DFT results

Hafnium incorporated on the silicon sublattice adjacent to a copper interstitial in quartz (silicon(IV) oxide) [P3_221] (q = 0, S = 1/2, approximately C1 symmetry) was studied in DD-PBE0 on HSE06 geometries (remark: this charge is never the stable one), where its net spin on all the Cu atoms equals 0.45 electrons, its net spin on all the Hf atoms equals 0.21 electrons, its net spin on all the O atoms equals 0.33 electrons and its net spin on all the Si atoms equals 0.01 electrons.
Within DD-PBE0 on HSE06 geometries, copper incorporated on the lanthanum sublattice in hexagonal lanthanum sesquioxide [P-3m1] (q = +1, S = 1/2, approximately C1 symmetry) (remark: a lower, rearranged state exists) is found to have a net spin on all the Cu atoms of 0.00 electrons, a net spin on all the La atoms of -0.01 electrons and a net spin on all the O atoms of 1.01 electrons.